Simulation summary

HfZrMo2Si2 in Cm, no. 8 (keeping the HfZrTa2Si2 lattice) was studied in HSE03, where its near-Fermi-level density of states (DOS, window half-width ≈ 0.2 eV) equals 0.470 states/eV per atom. Within PBEsol, Sc2Zr3Zn2 in R3m, no. 160 (remark: doubtful: the average over energy may be far from the value at the Fermi level itself, and can even change the other way) is found to have a near-Fermi-level density of states (DOS, window half-width ≈ 0.2 eV) of 0.624 states/eV per atom.